DFT results

Formula; Space group; System; Method; Remark; Valence band maximum below the vacuum level [eV]
ordered In0.5Ga0.5Se; R3m; nanosheet, 1 layer; revTPSS; doubtful; 5.9
ZrPtGe; F-43m; (110) slab, 8.7 Å film; GGA-PBEsol; -; 4.0